crystal & system & method & result \\
\hline
polar orthorhombic (Pca21) HfO2 with Y on 6.25% of the cation sites and compensating vacancies on 1.56% of the O sites & (111) film at -1% biaxial strain, one quasi-random Hf30Y2O63 cell & r2SCAN+rVV10 & Bader charge of Hf (average) 2.73 e \\
non-polar orthorhombic (Pbcn) Hf0.5Zr0.5O2 with S on 6.25% of the anion sites & fully relaxed, single Hf16Zr16O60S4 SQS & r2SCAN+rVV10 & Bader charge of Hf (average) 2.71 e; Bader charge of Zr (average) 2.66 e; Bader charge of O (average) -1.35 e; Bader charge of S (average) -1.20 e \\